Calculated properties

solid Zn(tmeda)(C4H9)2 (C4H9 has SMILES C[CH-]CC), C2/c molecular crystal with 2 formula units in the primitive unit cell by r2SCAN+rVV10//rev-vdW-DF2 (remark: the same calculation in rev-vdW-DF2 missed its lab check on differences between like compounds) -> static sublimation energy (no vibrations) 129.9 kJ/mol, sublimation enthalpy at 298 K (estimated as the static energy minus 2RT) 124.9 kJ/mol
m-HfO2, (Lu(Hf)–Lu(Hf)) defect complex, charge -1, spin 1/2, about C1 symmetry, nucleus: O with 2 Hf at 2.00 to 2.09 Å and 1 Lu at 2.16 Å, 2.81 Å from the atom with the most spin by r2SCAN on HSE06 geometries (remark: this charge is never the stable one; in a test radical the isotropic part was over 25% off the all-electron value) -> isotropic ¹⁷O hyperfine coupling a -7.90 MHz, axial ¹⁷O hyperfine coupling b (A∥ = a + 2b) -6.72 MHz
O diffusion along the Σ9 (111)/(-1-15)[1-10] asymmetric tilt grain boundary in fcc Cu by r²SCAN (remark: this method missed its lab check) -> segregation energy from its most stable site in bulk Cu (negative if bound) -0.83 eV
quartz (SiO2) (P3_221, trigonal), (P(Si)–H(i)) defect complex, overall spin moment 1 μB when the defect charge is -1, 0 μB when it is -2, metastable arrangement when it is -1 by r2SCAN + one-dimensional multiphonon theory with HSE06 coupling (remark: one charge is never the lowest (negative U); the pair isn't bound at some charges; the repulsion is overstated; such values missed their lab check badly, and real capture can be far faster) -> direct multiphonon capture cross-section at 300 K (electron capture at charge -1) 3.7e-22 cm²
AlTa2C (P6_3/mmc, hexagonal), vacancy-mediated migration of silicon, substitutional on the Al site, paired with V_Al by r²SCAN (remark: this method missed its lab check; diffusion in real samples may be far faster) -> activation energy of diffusion with equilibrium vacancies (against bulk Al) 3.44 eV
reaction Rh(C2H4)2(Cp)* + O* → Rh(C2H4)2* + cyclo[CH(O)CHCHCHCH]* on Rh(100) by harmonic transition-state theory on RPBE//rev-vdW-DF2 (remark: an adsorbate's ring lies on the surface, and has nearly left its metal; the saddle is only one stage's, and another may be higher; DFT didn't follow the whole path) -> log10 of the forward rate constant in s⁻¹ (200 °C, per site at unit coverages) -3.8, log10 of the forward rate constant in s⁻¹ (300 °C, per site at unit coverages) -1.2, log10 of the forward rate constant in s⁻¹ (400 °C, per site at unit coverages) 0.7
hexagonal La2O3, Sb(La), overall spin moment 0 μB when the defect charge is +2, 1 μB when it is +1, metastable arrangement when it is +1 by r²SCAN (remark: one charge is never the lowest (negative U); this method missed its lab check) -> transition level above valence band (+2/+1) 2.55 eV, transition level below conduction band (+2/+1) 1.68 eV
single oxygen vacancy near the interface between (100)-oriented orthorhombic HfO2 and the amorphous SiO2 beneath it, at a depth of 1.9 Å in amorphous SiO2 from interface 1, 2-fold coordinated by Si by HSE06 (remark: one site in one model; this method missed its lab check) -> isotropic Si-29 hyperfine coupling of the atom with the most spin (charge state +1) -262.0 MHz
Al replacing Zr near the interface of an amorphous ZrO2 layer on amorphous Al2O3, at a depth of 4.7 Å in amorphous ZrO2 from interface 1, 6-fold coordinated by O by HSE06 (remark: one site in one model) -> net spin moment (charge state -1) 0.00 μB, length of the Al atom's shortest bond, to O (charge state -1) 1.857 Å, intrinsic atomic orbital (IAO) charge of the Al atom (charge state -1) 1.18 e
clean GaN(10-10), ordered monolayer of the thiol C12H23F3S (R-SH → RS* + H*, R = 12,12,12-trifluorododecyl, H* on a surface anion), areal density 3.04 nm⁻², 1-molecule supercell by rev-vdW-DF2 -> number of gauche bonds in the tails 0 per cell, mean number of bonds to the surface 1 per molecule, bond length from the molecule's S to the surface's Ga 2.25 Å
alpha-quartz GeO2 (P3_121, trigonal), (Al(Ge)–F(O)) defect complex, charge +1, spin 1/2, about C1 symmetry, nucleus: Al with 3 O at 1.68 to 1.82 Å and 1 F at 1.77 Å, part of the defect, 1.82 Å from the atom with the most spin by HSE06 (remark: HSE06, which gave the structure, may spread the hole too far) -> quadrupole coupling eQVzz/h of ²⁷Al -18.7 MHz, field-gradient asymmetry η 0.40, net spin on the atom (in its Voronoi cell) -0.013 electrons, net s spin on the atom (in its PAW sphere) -0.004 electrons, net p spin on the atom (in its PAW sphere) -0.008 electrons, net d spin on the atom (in its PAW sphere) -0.003 electrons
amorphous gallium zinc oxide with an atomic Ga:Zn ratio of 2:1, O atom (neighbours Ga at 1.81 Å (which has 4 O), Ga at 1.84 Å (4 O), Zn at 2.04 Å (4 O)), defect-free, melt-quenched sample 1, broadened by 1 eV, energy scale aligned to the experimental peak of ZnO by r2SCAN with half a core hole (remark: such values missed their lab check; a learned potential made the glass) -> onset of the O K-edge absorption (where the cross-section reaches 0.25 Mb) 532.81 eV, centroid of the O K-edge absorption (over 528 to 548 eV) 539.06 eV, peak energy of the O K-edge absorption (1st of 2 peaks) 535.8 eV, peak energy of the O K-edge absorption (2nd of 2 peaks) 543.3 eV